Calculated properties

compound, symmetry, functional, result
Rb2Pd3P2, C2, r2SCAN+rVV10, ε2^inter(3 eV) 6.0; ε2^inter(5 eV) 4.3
Sr2Rh2Zn, Immm, DFT (r2SCAN), ε2^inter(0.5 eV) 44; ε2^inter(0.75 eV) 23; ε2^inter(1 eV) 17; ε2^inter(1.25 eV) 22; ε2^inter(1.5 eV) 15; ε2^inter(2 eV) 13
TiCoB, P-62m, DFT (r2SCAN), ε2^inter(0.5 eV) 33; ε2^inter(0.75 eV) 32; ε2^inter(1 eV) 30; ε2^inter(1.25 eV) 25; ε2^inter(1.5 eV) 27; ε2^inter(2 eV) 24
Pd2Pt3, I4/mmm, DFT (r2SCAN), ε2^inter(3 eV) 11; ε2^inter(5 eV) 4.2
Sc2VGaN, P4/mmm, DFT (r2SCAN), ε2^inter(0.5 eV) 12; ε2^inter(0.75 eV) 22; ε2^inter(1 eV) 26; ε2^inter(1.25 eV) 20; ε2^inter(1.5 eV) 13; ε2^inter(2 eV) 24
VGaAl2, I-4m2, DFT (r2SCAN), ε2^inter(3 eV) 21; ε2^inter(5 eV) 23
Sr2RhPd3As4, P-4m2, DFT (r2SCAN), ε2^inter(0.5 eV) 60; ε2^inter(0.75 eV) 37; ε2^inter(1 eV) 28; ε2^inter(1.25 eV) 22; ε2^inter(1.5 eV) 20; ε2^inter(2 eV) 9.0
Ca2TaIr4Ge3, P-4m2, DFT (r2SCAN), ε2^inter(0.5 eV) 32; ε2^inter(0.75 eV) 28; ε2^inter(1 eV) 19; ε2^inter(1.25 eV) 19; ε2^inter(1.5 eV) 20; ε2^inter(2 eV) 18